Calculations on KO3Cl phase II [R3m, no. 160] with MS2 yield an E_f of -0.66 eV per atom. As measured, KO3Cl (P21/m) has a formation enthalpy of -0.82444 eV/atom (298.15 K).

Calculations on In3Sn [I4/mmm, no. 139] with PBEsol yield an E_f of 0.00 eV per atom.